Computed values

We ran r2SCAN on Pb3Si5 (I-42m, No. 121) (remark: without LO-TO splitting) and found that its ω_max(Γ) is 440 cm^-1.